We ran r²SCAN with HSE06 band edges on Er at the Ge position in GeAs2O4 (P21/c) and found that its unpaired electrons outside 4f shells (charge +1) is 0.00, its unpaired electrons outside 4f shells (charge 0) is 1 and its unpaired electrons outside 4f shells (charge -1) is 0.00.
We ran r²SCAN+rVV10 on a learned potential's paths on interstitial Zn diffusion in defect chalcopyrite zinc indium telluride (ion charge: 2, path: the easiest) and found that its migration barrier is 1.75 eV.
When a H interstitial defect in ordered GeSe0.5S0.5 (P21/m) is calculated with HSE06, the transition level above valence band (+1/-1) is 0.83 eV and the transition level below conduction band (+1/-1) is 0.71 eV.
When C at the P position in BaCaZnP2 (Cmc21) (crystallographic site 4a located at 0, 0.16, 0.55) is calculated with HSE06, the transition level above valence band (0/-1) is 0.50 eV and the transition level below conduction band (0/-1) is 0.70 eV.
We ran HSE06 on La at the Ba position in ordered Ba1.5Sr1.5SbN (P63/mmc) and found that its transition level above valence band (+1/0) is 1.34 eV and its transition level below conduction band (+1/0) is 0.00 eV.
We ran r2SCAN on a self-trapped hole polaron in Tl2(IO3)3 (P-1) and found that its trapping energy is 0.83 eV, its level above valence band is 1.87 eV and its distortion energy is 1.04 eV.
We ran r2SCAN on a disordered solid solution of RuxFe1−xAl6 (x = 0.5) (Cmcm) and found that its volume is 15.1 Å³ per atom.
When a neutral La vacancy defect in LaHo3S6 (P21/m) (La-rich chemical potentials) is calculated with r2SCAN, the defect formation energy is 8.94 eV.
We ran r²SCAN+rVV10 with HSE06 band edges on Tl on Pb's site in β-PbO (Pbcm) (in the growth that favours it most) and found that its formation energy with Fermi level at valence band top (charge +1) is -0.05 eV, its formation energy with Fermi level at valence band top (charge 0) is 0.80 eV and its formation energy with Fermi level at valence band top (charge -1) is 1.74 eV.
When a N interstitial defect in polar orthorhombic hafnium oxide (Pca21) (under the most favorable growth conditions for the defect) is calculated with r²SCAN with HSE06 band edges (remark: further charges may be stable), the formation energy with Fermi level at valence band top (charge +3) is 1.09 eV, the formation energy with Fermi level at valence band top (charge +2) is 2.27 eV, the formation energy with Fermi level at valence band top (charge +1) is 3.55 eV, the formation energy with Fermi level at valence band top (charge 0) is 5.55 eV, the formation energy with Fermi level at valence band top (charge -1) is 8.33 eV and the formation energy with Fermi level at valence band top (charge -2) is 12.42 eV.
We ran HSE06 on the F-C pair (F_{O}–C_{O}) in bixbyite indium oxide (Ia-3) and found that its binding energy (positive if they attract) (C_O(+2) + F_O(+1) → C_O–F_O(+3)) is -0.27 eV, its binding energy (positive if they attract) (C_O(+2) + F_O(+1) + 2 e⁻ → C_O–F_O(+1)) is 0.12 eV and its binding energy (positive if they attract) (C_O(+2) + F_O(+1) + 4 e⁻ → C_O–F_O(-1)) is 0.27 eV.
When a neutral Y vacancy defect in Y4C7 (P21/c) (Wyckoff position 4e at (0.13, 0.2, 0.79), Y-rich limit) is calculated with r2SCAN, the unrelaxed formation energy is 7.27 eV and the change of net moment is 0.9 μB.